Simulation summary

[rev-vdW-DF2] SnPb5O8 in P-1: energy of mixing from Sn3O4 and Pb3O4 in the P21/c structure = -92.39 meV/atom